formula  symmetry  case  method  remark  result
hexagonal VTiC<sub>2</sub>(11-20) slab  No. 194  film thickness 7.4 Å  hybrid DFT (HSE06)  -  net magnetic moment 0.18 μB per atom
rhombohedral ZnYPS  No. 166  sheet, 2L  r²SCAN+D3(BJ)-ATM  -  hole mass (harmonic mean over directions) 0.232 m_e
hexagonal Zr<sub>5</sub>Sb<sub>3</sub>P  No. 193  neutral Sb<sub>Zr</sub> center (17-fold site), 36-atom host supercell  DFT (r2SCAN)  -  largest shift of a host atom 0.311 Å
tetragonal W<sub>3</sub>B<sub>2</sub>(101) slab  No. 127  film thickness 9.7 Å  DFT (r2SCAN)  -  density of states within about 0.2 eV of the Fermi level 0.526 states/eV per atom
trigonal SnGeSi  No. 164  neutral V<sub>Ge</sub> center, pure-element reservoirs, 24-atom supercell  DFT (PBEsol)  doubtful  formation energy -0.21 eV
rhombohedral Zn<sub>3</sub>MgSe<sub>3</sub>Te(11-20) slab  No. 160  film thickness 6.2 Å  HISS+SOC  doubtful: it includes the strain energy of another functional's geometry  surface energy 0.41 J/m²
CoIn2O4  Fd-3m  neutral Co vacancy, 28-atom cell, from the pure elements  DFT (PBEsol)  -  formation energy 1.55 eV
monoclinic Cu<sub>7</sub>Ni  No. 10  neutral V<sub>Cu</sub> center (site 3 of 5), 32-atom host supercell  DFT (PBEsol)  -  density of states within about 0.4 eV of the Fermi level 0.483 states/eV per atom
tetragonal NbRb<sub>2</sub>SeCl<sub>5</sub>  No. 107  W<sub>Nb</sub> center, 1-in-4 replacement  hybrid DFT (HSE06)  doubtful  calculated widest gap near the Fermi level 1.853 eV
monoclinic RuScSr<sub>2</sub>O<sub>6</sub>  No. 12  neutral V<sub>Sr</sub> center, pure-element reservoirs, 30-atom supercell  DFT (PBEsol)  not the ground state; doubtful  formation energy 6.88 eV
tetragonal InPd<sub>2</sub>Zr<sub>3</sub>(110) slab  No. 123  film thickness 6.6 Å  DFT (r2SCAN)  -  mean distance to the nearest neighbour 2.834 Å; distance between the film's outermost nuclei 4.944 Å; shortest distance between two atoms 2.661 Å
Ba2CoTaO6  Fm-3m  Sn substituting for Ta, 1 in 4  hybrid DFT (HSE06)  -  net spin moment of the cell 0.985 μB; largest spin moment on one atom 0.117 μB
ilmenite-type CuVO3  R-3  -  DFT (PBEsol)  -  calculated widest gap near the Fermi level 0.653 eV; calculated gap between filled and empty levels 0.653 eV
ScAgSe2  P212121  (001) surface, 13.1 Å film  DFT (PBEsol)  -  electron affinity 5.14 eV
B3P2Sb  P3m1  Te substituting for P (site 4 of 4), 1 in 16  DFT (r2SCAN)  -  substitution energy 2.97 eV
RhLa<sub>2</sub>  -  (11-20) film, thickness: approx. 8 Å  hybrid DFT (HSE06)  -  density of states within about 0.2 eV of the Fermi level 0.883 states/eV per atom
CoNi2  C2/c  -  GAM  doubtful: it includes the strain energy of another functional's geometry  formation energy 0.00 eV per atom
monoclinic CoRh<sub>2</sub>LaB  No. 10  Fe<sub>Co</sub> center, 1-in-6 replacement  DFT (r2SCAN)  -  density of states within about 0.4 eV of the Fermi level 0.404 states/eV per atom; spin polarisation near the Fermi level -66.23 %; net spin moment of the cell 6.26 μB; largest spin moment on one atom 2.412 μB
rhombohedral Cu<sub>2</sub>RhBa  No. 160  Sr<sub>Ba</sub> center, 1-in-8 replacement  r²SCAN+D3(BJ)-ATM  -  substitution energy -0.02 eV
monoclinic SnAgYTe<sub>3</sub>(100) slab  No. 11  film thickness 8.5 Å  vdW-DF2  -  calculated band gap 0.51 eV
rhombohedral CrIn<sub>2</sub>ScO<sub>6</sub>  No. 146  Mn<sub>Cr</sub> center, 1-in-4 replacement  DFT (PBEsol)  -  net spin moment of the cell 13 μB; largest spin moment on one atom 3.333 μB
monoclinic CoRhIrRu<sub>2</sub>  No. 15  -  DFT (PBEsol)  -  density 14.29 g/cm³; mean distance to the nearest neighbour 2.532 Å; lattice constant a 4.560 Å; lattice constant b 13.15 Å; lattice constant c 4.560 Å; β of the conventional cell 109.0 °
orthorhombic TaScC<sub>2</sub>  No. 59  B<sub>C</sub> center (next to 2 Sc and 4 Ta), with 25% boron  DFT (r2SCAN)  -  density of states within about 0.4 eV of the Fermi level 0.264 states/eV per atom
tetragonal CoHfSi  No. 129  neutral V<sub>Hf</sub> center, pure-element reservoirs, 24-atom supercell  PET-OMat-S (machine-learned potential)  -  formation energy 3.76 eV